First-principles data

## hydroxylated (0001) surface of hexagonal La2O3 with 10.0 OH groups per nm², surface O atom (bonded to 5 La; 3.3 Å below the adsorbate-free surface's top heavy atom) beside the adsorbed product of the step O-Zr(NEtMe)3* + H2O → O-Zr(NEtMe)2(OH)* + HNEtMe (earlier: Zr(NEtMe)4 binds at O-H and loses NEtMe as HNEtMe), adsorbate coverage of 0.83 per nm²
r²SCAN ΔSCF on r²SCAN+rVV10 geometries results
remark: its lab check passed, but had no case like this; one of several forms of this termination; the surface is metastable, as it has a lower form; the substrate's O line converged slowly; the product may have lower forms
O 1s core-level shift excluding final-state screening, relative to the same line of the substrate: -0.28 eV

## titanium aluminide in P4/mmm, #123, L1_0 structure, uniaxial compression along [001], other stresses relaxed
r2SCAN meta-GGA results
remark: past the first instability in r2SCAN
separation r(Ti–Ti) of the neighboring atoms pulled apart most under compression to 12% strain: 2.953 Å
separation r(Ti–Ti) of the neighboring atoms pulled apart most under compression to 14% strain: 2.988 Å

## self-trapped holes (a peroxide at charge +2) in amorphous InGaZnO4 of low density (5.53 g/cm³), location: within a few Å of O (VBM site), original bonds: Ga 1.95 Å, Zn 1.97 Å, Zn 2.04 Å, Zn 2.08 Å
HSE06 (relaxed in HSE06) results
remark: a learned potential made the glass; not checked against measurements, and a related check on crystals missed; one site in one model
charge-state transition level (0/+2) under the CBM: 1.34 eV
charge-state transition level (0/+2) referenced to the VBM: 1.14 eV

## gaseous SeMe(OtBu), name: (tert-butoxo)(methyl)selenium
PBE0-D3(BJ)//ωB97X-D3(BJ) results
remark: not checked against measurements
IE_v: 8.09 eV
first adiabatic ionization energy: 7.58 eV
adiabatic electron affinity E_ea: 0.44 eV
anion VDE: 2.02 eV

## zircon-type hafnium silicate, Si-on-Hf antisite defect next to H at an interstitial site, global-minimum configuration found for each charge state
r2SCAN meta-GGA results
remark: one charge would lose its carrier to a band; not checked against measurements
charge-state transition level (+1/+2) referenced to the VBM: -0.24 eV
∂(ε(+2/+1) − E_VBM)/∂P: -6 meV/GPa
pressure dependence of the (+2/+1) level depth below E_C, d(E_C − E_T)/dP: 31 meV/GPa

## α-cristobalite SiO2(101) with 4.9 single silanols per nm², band of the O-H stretch of hydrogen-bonded OH bonded to Si (the higher in wavenumber of 2 such; one mode per cell) at the reacting site after the step O-MoCl4* + H2O → O-MoCl3(OH)* + HCl (earlier: MoCl5 binds at O-H and loses Cl as HCl), 1.6 nm² cell
DFT (PBEsol) results
remark: not checked against measurements; the product may have lower forms
IR intensity per cell from the dynamic dipole normal to the surface: 200 km/mol

## 4H-SiC in P63mc, interstitial Au, 4H polytype, charge +2, spin 1/2, about Cs symmetry, nucleus: Si with 4 C at 1.84 to 1.90 Å, 1 Au at 2.31 Å and 5 Si at 2.40 to 2.49 Å, part of the defect, 3.72 Å from the atom with the most spin
r²SCAN on HSE06 geometries results
remark: the isotropic part lacks core polarization
A_iso(²⁹Si): -12.9 MHz
anisotropic HF interaction constant b for ²⁹Si (defined by A∥ = a + 2b): -1.73 MHz

## Si(111) covered by 1 ML Cl (one per top Si atom), etch step F(g) → F (on the site's own Si), with none of the surface's bonds parted (the first reaction of F• near the Si-Si back bond of (*Si)3SiCl), 1.15 nm^2 surface supercell
RPBE//r²SCAN+rVV10 results
remark: not checked against measurements; its electronic state is in doubt
energy change from the separated reactants to the product: -2.50 eV

## rock-salt PbSe in Fm-3m, I on Se's site, in the growth that favours it most, with chemical potentials relative to the elements of -1.09 eV for I and -1.33 eV for Se
r²SCAN+rVV10 with HSE06 band edges results
remark: not checked against measurements
ΔE_f(q = +1) with the Fermi energy at the VBM: -0.29 eV
defect formation energy E^f for a mid-gap Fermi level: 0.07 eV

## carbon in Fd-3m, #227, substitutional As dopant next to a substitutional Be dopant, charge 0, spin 1/2, about C3v symmetry, nucleus: C with 4 C at 1.53 to 1.56 Å, 3.73 Å from the atom with the most spin, mean of 3 alike
HSE06 hybrid DFT results
¹³C hyperfine A-tensor eigenvalue closest to zero: 7.69 MHz
principal ¹³C hyperfine coupling constant of intermediate magnitude: 8.12 MHz
principal ¹³C hyperfine coupling constant of largest magnitude: 19.1 MHz
core contribution to A_iso(¹³C): -3.02 MHz

## pristine Co(0001), ordered monolayer of the carboxylic acid C13H23F3O2 (R-COOH → RCOO* + ½ H2, R = 12,12,12-trifluorododecyl), molecules packed at 3.17 per nm², 1 to a cell
rev-vdW-DF2 results
N_gauche in the tails: 0 per cell
average number of bonds to the surface: 2 per molecule
average length of the bonds between the molecule's oxygen and surface cobalt: 1.98 Å

## bare Ru(0001) surface, band of the in-plane vibration of H bonded to three Ru (mixed with the bend of CH bonded to two C and Ru; the lower in wavenumber of 2 such; 2 modes per cell) at the reacting site before the step C5H5* + H* → CpH (earlier: CpH dissociates at a bond to H), supercell cross-section 1.0 nm²
r²SCAN+rVV10 results
fraction of the band's vibrational character from the assigned motion: 50 %

## reaction Hf(MeCp)(NH3)* → Hf(NH3)* + (MeCp)* on Hf/N-terminated HfN(100)
harmonic transition-state theory on rev-vdW-DF2 results
remark: this method missed its lab check on barriers; the saddle has no imaginary mode on a rigid slab; DFT didn't follow the whole path
200 °C forward rate constant, log10(k/s⁻¹): -0.7
300 °C forward rate constant, log10(k/s⁻¹): 1.7
400 °C forward rate constant, log10(k/s⁻¹): 3.4
log10 of the reverse rate constant in s⁻¹ at 300 °C, per site at unit coverages: 8.3

## molybdenum disilicide in I4/mmm, #139, Y diffusing by the vacancy mechanism, substituting for Mo, as a complex with a vacant Mo site
RPBE on r²SCAN geometries results
remark: the same calculation in r2SCAN missed its lab check; may not be converged with the cell's size; an upper bound
activation energy of diffusion at a fixed vacancy concentration: 4.99 eV

## amorphous 2:1:1 indium-gallium-zinc oxide, In atom (bonded to 5 O; 3.07 Å from the defect) at interstitial H (charge +1; as a hydroxyl; nearest metals Ga at 2.4 Å, Ga at 2.6 Å, Ga at 2.8 Å, In at 3.1 Å and Zn at 3.1 Å)
LAK on r²SCAN geometries results
remark: such values missed their lab check, which had only other elements; a learned potential made the glass; the sign means little, as η is near 1
¹¹⁵In nuclear quadrupole coupling constant (C_Q): -139 MHz

## individual Bi atom on the (110) surface of Nb
transition-state theory on r²SCAN+rVV10 results
remark: this method missed its lab check on barriers
surface-diffusion hop rate per path, lowest-barrier direction, 25 °C: 1e+07 s⁻¹
surface-diffusion hop rate per path, lowest-barrier direction, 100 °C: 1.1e+08 s⁻¹
surface-diffusion hop rate per path, lowest-barrier direction, 250 °C: 1.5e+09 s⁻¹
surface-diffusion hop rate per path, lowest-barrier direction, 400 °C: 6.7e+09 s⁻¹

## wurtzite gallium nitride, Ge on the Ga site next to a native N interstitial, charge +1, spin 1/2, about C1 symmetry, nucleus: N with 4 Ga at 1.93 to 1.96 Å, 2.82 Å from the atom with the most spin
r²SCAN on HSE06 geometries results
C_Q(¹⁴N): 0.45 MHz
integrated spin magnetization in the atom's Voronoi volume: 0.041 electrons

## Br-covered Ir(100) at a coverage of 10.2 Br atoms/nm², starting from the clean surface, 1.18 nm^2 surface supercell
RPBE//r²SCAN+rVV10 results
remark: r2SCAN+rVV10 missed its lab check on level shifts
vacuum level relative to the Fermi level: 5.01 eV
work function change relative to the unmodified surface: -0.39 eV

## clean β-Ga2O3(010) slab, C atom (in C2H6Ga; bonded to 3 H and Ga; C-Ga 1.97 Å) of reacted GaMe3 (split into C2H6Ga (on O) and CH3 (on Ga)), adsorbate coverage of 0.73 per nm²
r²SCAN ΔSCF on r²SCAN+rVV10 geometries results
remark: not checked against measurements; the surface is metastable, as it has a lower form; other products may be lower
C 1s core-electron binding energy shift (ΔCEBE) from C attached to 3 H and one Ga in gaseous Me3Ga: 0.34 eV
ΔE_i of the C 1s level w.r.t. C bonded to 3 H and Ga in gaseous GaMe3: 1.66 eV
relaxation part of the C 1s core-level binding-energy shift relative to C with 3 H and Ga neighbors in isolated gas-phase GaMe3: -1.32 eV

## CH3CHCH* → CH3CCH* + H* step on Al-terminated D0₂₃-ZrAl3(110)
harmonic transition-state theory on rev-vdW-DF2 results
remark: this method missed its lab check on barriers
200 °C forward rate constant, log10(k/s⁻¹): 4.2
300 °C forward rate constant, log10(k/s⁻¹): 5.7
400 °C forward rate constant, log10(k/s⁻¹): 6.8
log10 of the reverse rate constant in s⁻¹ at 300 °C, per site at unit coverages: 4.2

## amorphous 1:1:4 indium-gallium-zinc oxide, Ga atom (neighbours O at 1.84, 1.85 and 1.87 Å; H at 1.64 Å; nearest metal Zn at 2.98 Å; 1.64 Å from the defect) at an O vacancy holding one H (charge +1; as H on metal; the missing O was bonded to 1 In, 1 Ga and 2 Zn; nearest metals Ga at 1.8 Å, Zn at 2.0 Å, In at 2.5 Å, Zn at 2.6 Å and Ga at 3.2 Å)
HSE06 ΔSCF on r²SCAN geometries results
remark: not checked against measurements; a learned potential made the glass; without the cell's charged background, about 0.2 eV higher per unit of positive charge
Ga 2p chemical shift in binding energy, referenced to the average of all Ga sites in the defect-free film: 0.41 eV

## carbon substituting for oxygen near the interface of amorphous SiO2 on amorphous InGaZnO4, 5.4 Å into the a-InGaZnO4 from interface 1
r2SCAN meta-GGA results
remark: one site in one model; one charge is only metastable; the glass itself may hold the carrier; includes a wider rearrangement of the stack; an unsure charge correction; its depth differs with its charge; the same calculation in HSE06 missed its lab check
+4/+2 CTL referenced to the VBM of amorphous InGaZnO4: 1.98 eV

## wurtzite aluminum nitride, Ga on the Al site next to a vacancy on the Al sublattice, μ_tot(q = -1) = 2 μB, μ_tot(q = -2) = 1 μB
r2SCAN meta-GGA results
remark: such energies were too low in their lab check
vertical luminescence energy for conduction-band electron capture, initial defect charge -1: 2.49 eV
vertical absorption energy for exciting an electron from the defect at charge -2 to the conduction band: 3.49 eV
vertical PL energy, valence band hole captured by the defect at q = -2: 1.42 eV
vertical photoionisation energy for hole release from charge state -1: 2.42 eV

## (001)Si/Si2N2O structure, Si atom (bonded to 3 N at 1.67 to 1.74 Å and 1 O at 1.87 Å; 1.9 Å from the defect's centre; 2.1 Å into the amorphous Si2N2O from the interface) at an N vacancy (charge +1; 2.7 Å into the amorphous Si2N2O from the interface) in a stack
r²SCAN ΔSCF on HSE06 geometries results
remark: atoms' shifts narrowly missed their lab check; one small model of the interface; atoms move off their sites; the frozen core made Si's shifts 12% too large in test molecules; includes this model's interface dipole
Si 2p core-level shift relative to the mean binding energy inside defect-free Si: 3.80 eV